First-principles data

With r²SCAN+rVV10, we obtain for SmAl3Br12 (space group P3_121) an incompressibility of 10 GPa. Calculations on KNi3S3 (space group P6_3/m) with r²SCAN+rVV10 yield a mass per unit volume of 4.15 g/cc, a signed distance to the hull of all other phases (positive above) of 17 meV atom⁻¹, an atomization energy per atom of 4.25 eV/atom and a N(EF) of 0.09 per eV per atom. Calculations on the (010) surface of GdAu (space group Cmcm) with r2SCAN yield a workfunction of 3.17 eV. With Meep, on r²SCAN, we obtain for FeB-type MnB (space group Pnma) (gap: HSE06, wavelength: 193, period: 100, width: 30, height: 150) a polarization extinction ratio (PER) of the wire grid at 193 nm of 24.0 dB and a WGP transmittance at 193 nm of 29 %. Calculations on the Pd4Cu3Al2 (116) surface (space group I4/mmm) with PBEsol yield a workfunction of 4.61 eV. With TASK, we obtain for RbNaCd3O4 (space group Cm) a computed bandgap energy of 1.72 eV. Calculations on Cs3Au4 (space group Immm) with r2SCAN yield a mass per unit volume of 7.61 g/cc, a signed distance to the hull of all other phases (positive above) of 22 meV atom⁻¹, an atomization energy per atom of 2.57 eV/atom and a N(EF) of 0.17 per eV per atom. With G₀W₀@r²SCAN, we obtain for Ca3Bi2Te6 (space group R-3m) a Nv*K* (holes, G_0W_0) of 0.9, a minimum directional hole effective mass (G₀W₀) of 1.14 m_e, a maximum directional hole effective mass (G₀W₀) of 7.82 m_e, an assured Nv*K* for holes from single-shot GW of 0.9 and an assured DOS mass md* for holes from G₀W₀ of 1.46 m_e.